Computed values

crystal	system	functional	remark	absolute height of the 1st of 2 peaks in the oxygen K-edge absorption spectrum [Mb]	O K-edge absorption cross section at the 2nd of 2 peaks [Mb]
low-density a-InGaZnO₄ model with ρ = 5.24 g·cm⁻³	O atom (neighbours Zn at 1.90 Å (which has 3 O), Ga at 1.96 Å (5 O), In at 2.23 Å (5 O), In at 2.49 Å (5 O); 3.26 Å from the defect) at an O vacancy (charge +2; the missing O was bonded to 1 Ga and 2 Zn; nearest metals Zn at 2.1 Å, Zn at 3.1 Å, Zn at 3.3 Å, Zn at 3.4 Å and In at 3.4 Å), spectrum broadened by 1 eV, photon energies calibrated using the experimental ZnO peak	r2SCAN with a full core hole	not checked against measurements; a learned potential made the glass; includes a lasting rearrangement of the glass	1.08	0.65